Computed values

| crystal | space group | functional | calculated minimum direct band gap [eV] |
|---|---|---|---|
| silver bismuth tungsten oxide AgBiW2O8 | No. 82 | DFT-HSE06 | 4.000 |